Within r2SCAN with HSE06 band edges, ScNiGa₂ on a Si(001) substrate (remark: this method failed its lab check) is found to have an electron barrier of 0.22 eV and a hole barrier of 0.89 eV.

Within r²SCAN, the TiN(111)/Si(111) interface (remark: an idealized interface; this method failed its lab check) is found to have an electron barrier of 0.13 eV and a hole barrier of 0.65 eV.